DFT results

With r2SCAN+rVV10, we obtain for I4/mcm TiSb2(110) on F-43m BAs(110) a shortest nearest-neighbor distance across the interface of 2.20 Å and an interfacial dipole of -0.383 eV.
Calculations on the TaGe₂ (101̄1)/ZrRu (110) interface with r2SCAN+rVV10 yield a separation work of 3.43 J/m², a shortest nearest-neighbor distance across the interface of 2.47 Å and a contact potential difference V_CPD of 0.309 eV.
Calculations on the cubic CdS (110)/Sr₂SnS₄ (010) interface with r2SCAN+rVV10 yield a separation work of 0.777 J/m², a shortest nearest-neighbor distance across the interface of 2.54 Å and an interfacial dipole of 1.09 eV.
With r²SCAN, we obtain for hexagonal niobium carbide (Nb₇C₃) (P6₃, no. 173) a K_0 of 225 GPa.
With r2SCAN+rVV10, we obtain for P42/mnm MoO2(100) on I-42d AgAlTe2(103), fit 2 a shortest nearest-neighbor distance across the interface of 1.75 Å and an interfacial dipole of 0.669 eV.
Calculations on P4/mbm Nb3Si2(100) on Fm-3m CaO(100) with r2SCAN+rVV10 (remark: this method failed a lab check: work of separation) yield a separation work of 2.02 J/m².
Calculations on a GeSn (Sn fraction 0.0625)/GaAsSb (Sb fraction 0.3125) heterostructure on a (110) GaAs substrate with HSE06 + SOC yield a valence band offset of Ge₀.₉₃₇₅Sn₀.₀₆₂₅ with respect to GaAs₀.₆₈₇₅Sb₀.₃₁₂₅ of 0.260 eV, a calculated bandgap of Ge₀.₉₃₇₅Sn₀.₀₆₂₅ of 0.483 eV and a calculated bandgap of GaAs₀.₆₈₇₅Sb₀.₃₁₂₅ of 0.940 eV.
With r²SCAN, we obtain for orthorhombic PrIr₄Ga intermetallic (Pmma, no. 51) a ΔE_f of -0.6 eV per atom.
Calculations on Gd₂Ti₂O₇ (100) with a MgS (100) overlayer with r2SCAN+rVV10 with HSE06 band edges (remark: 4f levels left out) yield a valence band offset of MgS with respect to Gd₂Ti₂O₇ of 3.03 eV and a conduction band offset of MgS with respect to Gd₂Ti₂O₇ of 2.38 eV.
With r2SCAN+rVV10 with HSE06 band edges, we obtain for In₆S₇ (101) with a CaS (100) overlayer a valence band offset of CaS with respect to In₆S₇ of -1.09 eV and a conduction band offset of CaS with respect to In₆S₇ of 1.60 eV.
Calculations on the NaF (100)/polar orthorhombic ZrO₂ (100) interface with r2SCAN+rVV10 yield a separation work of 0.813 J/m², a shortest nearest-neighbor distance across the interface of 2.17 Å and an interfacial dipole of -2.73 eV.
With r2SCAN+rVV10 with HSE06 band edges, we obtain for cubic GaN (111)A with a CdCl₂ (0001) overlayer a valence band offset of CdCl₂ with respect to GaN of -1.94 eV and a conduction band offset of CdCl₂ with respect to GaN of -0.0814 eV.
Calculations on F-43m AlAs(110) on F-43m CdS(110) with r2SCAN+rVV10 with HSE06 band edges yield a valence band offset of AlAs with respect to CdS of 0.916 eV and a conduction band offset of AlAs with respect to CdS of 0.786 eV.
Calculations on DyH₂ (111)/hexagonal BN (0001) with r2SCAN+rVV10 with HSE06 band edges (remark: this method failed a lab check: a barrier's change between two metals on one substrate; 4f levels left out) yield a φ_Bn of 1.35 eV and a φ_Bp of 4.17 eV.
Calculations on triclinic CdHg₃O₁₆PbSn₃Zn₄ (P1, no. 1) (without spin polarization) with r²SCAN yield a ΔE_f of -1.3 eV per atom.
Calculations on triclinic hafnium zirconium oxide (HfZrO₄) (P1̄, no. 2) with r2SCAN+rVV10 yield an adhesion energy per unit area on Pt(111) calculated with r2SCAN+rVV10 of 1.31 J/m², a Pt(111) interface energy σ_int from r2SCAN+rVV10 of 2.23 J/m² and a wetting ratio with the platinum (111) surface calculated using r2SCAN with the rVV10 van der Waals correction of 0.31.
Calculations on Si (110) with a BaSnO₃ (100) overlayer, fit 2 with r2SCAN+rVV10 with HSE06 band edges yield a valence band offset of BaSnO₃ with respect to Si of -2.47 eV and a conduction band offset of BaSnO₃ with respect to Si of -0.998 eV.
Calculations on Ir₃Ti on an Al₂O₃ substrate with r2SCAN with HSE06 band edges (remark: a learned potential made the glass; doubtful) yield a φ_Bp of 3.71 eV.
Calculations on the BeTe (100)/GeF₂ (100) interface with r2SCAN+rVV10 yield a separation work of 0.857 J/m², a shortest nearest-neighbor distance across the interface of 1.50 Å and an interfacial dipole of 1.25 eV.
Calculations on the Mg (0001)/NbP (101) interface, fit 3 with r2SCAN+rVV10 yield a shortest nearest-neighbor distance across the interface of 2.41 Å.
Calculations on the RbCl (100)/Ca₂GeO₄ (101) interface with r2SCAN+rVV10 yield a separation work of 0.746 J/m², a shortest nearest-neighbor distance across the interface of 2.65 Å and an interfacial dipole of 0.439 eV.
Calculations on an AlAs/GaAsSb (Sb fraction 0.8125) heterostructure on a (110) In₀.₃₇₅Al₀.₆₂₅As substrate with HSE06 + SOC yield a conduction band offset of GaAs₀.₁₈₇₅Sb₀.₈₁₂₅ with respect to AlAs of -0.0633 eV, a valence band offset of AlAs with respect to GaAs₀.₁₈₇₅Sb₀.₈₁₂₅ of -1.29 eV, a calculated bandgap of AlAs of 1.86 eV and a calculated bandgap of GaAs₀.₁₈₇₅Sb₀.₈₁₂₅ of 0.509 eV.
With r2SCAN+rVV10 with HSE06 band edges, we obtain for Ta₂N (101̄0)/Si₂N₂O (100), fit 2 (remark: this method failed a lab check: a barrier's change between two metals on one substrate) a φ_Bn of 3.35 eV and a φ_Bp of 3.30 eV.
With r2SCAN+rVV10, we obtain for the Au (110)/PbBr₂ (001) interface (remark: this method failed a lab check: work of separation) a separation work of 0.658 J/m².